Formula, Case, Functional, Remark, log10 of the reaction rate per free site (s⁻¹) from the gas phase at 1 Torr and 100 °C, log10 of the reaction rate per free site (s⁻¹) from the gas phase at 1 Torr and 200 °C, log10 of the reaction rate per free site (s⁻¹) from the gas phase at 1 Torr and 300 °C, log10 of the reaction rate per free site (s⁻¹) from the gas phase at 1 Torr and 400 °C, log10 of the rate constant (s⁻¹) for reaction from the adsorbed state at 100 °C, log10 of the rate constant (s⁻¹) for reaction from the adsorbed state at 200 °C
(101)-oriented alpha-cristobalite SiO2 with a silanol number of 4.9 OH/nm2 (all single silanols), "reaction O-La(C5H5)2* + H2O → O-La(C5H5)(OH)* + CpH (co-reactant's ligand exchange; following O-H* + LaCp3 → O-La(C5H5)2* + CpH; the grafted La is bonded to two O and two OH of the surface), calculated in a cell of 1.63 square nanometers", transition-state theory on rev-vdW-DF2//r2SCAN+rVV10, r2SCAN+rVV10 missed its lab check on barriers; a lower path may exist, 1.6, 1.9, 2.1, 2.3, 2.9, 5.2